Computed values

Compound; Symmetry; Case; Functional; Result
rhombohedral Sb4Se3; R-3m; external pressure of 1 GPa; rVV10; "a 4.206 angstrom; lattice parameter c 39.67 angstrom; density 5.935 g cm⁻³; average nearest-neighbor distance 2.907 angstrom; shortest Sb nearest-neighbour distance 2.867 angstrom; maximum first-shell Sb–neighbour separation r_max 3.049 angstrom"
orthorhombic GeSi2; Imma; external pressure of 2 GPa; r²SCAN; "a 3.869 angstrom; unit-cell edge length b 11.61 angstrom; lattice parameter c 5.470 angstrom; density 3.483 g cm⁻³; average nearest-neighbor distance 2.353 angstrom; shortest Ge nearest-neighbour distance 2.384 angstrom"
hexagonal Sr2NiCuSb2; P-6m2; biaxial ε∥ = -1.2%, (0001) plane; r²SCAN; "a 4.353 angstrom; lattice parameter c 9.267 angstrom; density 5.908 g cm⁻³; average nearest-neighbor distance 2.806 angstrom; shortest Cu nearest-neighbour distance 2.513 angstrom; maximum first-shell Cu–neighbour separation r_max 2.513 angstrom"
monoclinic VAu4; C2/m; -; GGA-PBEsol; "a 9.069 angstrom; unit-cell edge length b 3.975 angstrom; lattice parameter c 6.407 angstrom; density 17.02 g cm⁻³; average nearest-neighbor distance 2.798 angstrom; lattice angle β of the conventional cell 134.9 degrees"
tetragonal ZnGa2SiP4; I-42m; -; HSE; "a 5.436 angstrom; lattice parameter c 10.69 angstrom; density 3.751 g cm⁻³; average nearest-neighbor distance 2.299 angstrom"
monoclinic LaYTa2O8; P2; biaxial ε∥ = -2.4%, (001) plane; r²SCAN; "a 5.088 angstrom; unit-cell edge length b 5.469 angstrom; lattice parameter c 5.497 angstrom; density 7.838 g cm⁻³; average nearest-neighbor distance 1.979 angstrom; shortest Ta nearest-neighbour distance 1.851 angstrom"
tetragonal PtPdSi4; P4/mmm; -; r²SCAN; "a 4.066 angstrom; lattice parameter c 5.799 angstrom; density 7.167 g cm⁻³; average nearest-neighbor distance 2.494 angstrom; shortest Si nearest-neighbour distance 2.493 angstrom; maximum first-shell Si–neighbour separation r_max 2.914 angstrom"
orthorhombic NbVW2; Cmmm; -; r²SCAN; "a 3.158 angstrom; unit-cell edge length b 4.510 angstrom; lattice parameter c 8.807 angstrom; density 13.54 g cm⁻³; average nearest-neighbor distance 2.645 angstrom"